formula	symmetry	method	average vacancy-set energy with RPA correction [eV]
NiAs-type platinum monobismuthide	P63/mmc, hexagonal	r²SCAN with the RPA's correction	1.36
SrCu2Al3	P6/mmm	r²SCAN with the RPA's correction	1.46
V6OsSi	Pm-3, cubic	r²SCAN with the RPA's correction	2.83
MgPt6Al8	R-3, rhombohedral	r²SCAN with the RPA's correction	1.84
L12 TiRh3	-	r²SCAN with the RPA's correction	2.72
PdCd	Pm-3m, cubic	r²SCAN with the RPA's correction	1.21
LiPd2Tl	I4/mmm, tetragonal	r²SCAN with the RPA's correction	1.21
B2 MgPd	-	r²SCAN with the RPA's correction	1.27
TiIrPt2	P4/mmm	r²SCAN with the RPA's correction	2.06
CsCl-type ScAg	-	r²SCAN with the RPA's correction	1.62
CaPt3Al2	P6/mmm, hexagonal	r²SCAN with the RPA's correction	1.59
B2 YMg	Pm-3m, cubic	r²SCAN with the RPA's correction	1.80
LaPt3Al2	P6/mmm, hexagonal	r²SCAN with the RPA's correction	1.41
dinickel silicide (Ni2Si)	Pnma, orthorhombic	r²SCAN with the RPA's correction	0.75
L10 PdHg	-	the RPA on a set of vacancies (on r²SCAN's orbitals, as a correction to LDA)	0.70
Co3Ru	Fm-3m, cubic	r²SCAN with the RPA's correction	1.05